DFT results

We ran PBE+D3(BJ) on the point defect Si_Ga (site 2 of 8) in Ga₈Te₂Se₃S₃ in No. 156 (1 out of 24) and found that its a-axis length is 3.787 Å, its lattice constant c is 31.67 Å, its mean distance between the dopant and its 4 nearest neighbours is 2.547 Å and its volume change per atom is -0.324 %.

When AgNiAl₂ in No. 10 is calculated with EAM (force field) (remark: doubtful: it relaxed to a cell whose proportions differ from the given one's by over 8%), the mean atomic volume is 15 Å³ per atom.